Calculated properties

With WC, we obtain for GaBP2 in Cm a conduction-band effective mass of 0.39 mₑ.

Calculations on Cd2Si2PSb3 in C2 with GGA-PBEsol yield a conduction-band effective mass of 0.06 mₑ.

With r²SCAN, we obtain for Be2Si2AsP3 in C2 a conduction-band effective mass of 0.35 mₑ.

Calculations on Cu4Si2S4TeSe in Cm with PBEsol+D3 yield a conduction-band effective mass of 0.29 mₑ.

Calculations on Al3As2Sb in P63mc with r²SCAN (remark: doubtful) yield a conduction-band effective mass of 0.36 mₑ.

With r²SCAN, we obtain for Na3La3S3Te2Se in Cm (remark: doubtful) a conduction-band effective mass of 0.66 mₑ.

With GGA-PBEsol, we obtain for BeCdSSe in Pmm2 a conduction-band effective mass of 0.18 mₑ.

With r²SCAN, we obtain for Hf3TiRu2Pt2Sb4 in C2 a conduction-band effective mass of 1.09 mₑ.

Calculations on Mg4CdSSe4 in Imm2 with GGA-PBEsol yield a conduction-band effective mass of 0.18 mₑ.

With HSE06, we obtain for Ge6STe5 in C2/m (remark: doubtful) a conduction-band effective mass of 0.04 mₑ.

With vdW-DF-C09, we obtain for Ge5SSe3Te in R3m a conduction-band effective mass of 0.29 mₑ.

With rev-vdW-DF2, we obtain for Mo4S7Se in Cm (remark: doubtful) a conduction-band effective mass of 0.62 mₑ.

Calculations on CdZn2Te3 in Cc with GLLB-SC yield a conduction-band effective mass of 0.09 mₑ.

Calculations on AlGaS2 in Cm with SG4 yield a conduction-band effective mass of 0.71 mₑ.

Calculations on NaSc2BiO6 in R3 with GGA-PBEsol yield a conduction-band effective mass of 0.66 mₑ.

With r²SCAN, we obtain for KNaCdSe2 in I-4m2 a conduction-band effective mass of 0.21 mₑ.

Calculations on Po3SeS5 in P1 with r2SCAN+D3(BJ) (remark: doubtful) yield a conduction-band effective mass of 0.34 mₑ.

With GGA-PBEsol, we obtain for ScGaAlN3 in P-3m1 a conduction-band effective mass of 0.37 mₑ.

Calculations on Cd2Pb3S3Se2 in Imm2 with GGA-PBEsol yield a conduction-band effective mass of 0.70 mₑ.

Calculations on Mg2PbSnSe4 in P2/m with WC (remark: doubtful) yield a conduction-band effective mass of 0.23 mₑ.

With GGA-PBEsol, we obtain for SrCa2I6 in P-6 a conduction-band effective mass of 0.47 mₑ.

With r²SCAN, we obtain for BaSrMgAs2 in Cmc21 a conduction-band effective mass of 0.36 mₑ.

Calculations on strontium hexafluorogermanate in Fm-3m with GGA-PBEsol yield a conduction-band effective mass of 0.67 mₑ.

With GGA-PBEsol, we obtain for InAlB2P4 in Pmm2 (remark: doubtful) a conduction-band effective mass of 0.47 mₑ.